Formula, Symmetry, Method, Remark, top zone-centre optical mode [cm-1]
CaPdBi, F-43m, r²SCAN, without LO-TO splitting, 186